First-principles data

bilayer of α-In2Se3-type In2Te3 (fourfold side down) on α-In2Se3-type In2Te3 (fourfold side up) in AcBbA AbBcA stacking, bottom-up stacking notation, uppercase anions; r²SCAN+rVV10 (remark: not checked against measurements; a layer's own planes slip at some shifts, so it may keep its form only by symmetry); energy relative to AcBbA BcCaB stacking 103.32 meV per unit cell; interlayer spacing between the facing atomic planes 4.261 Å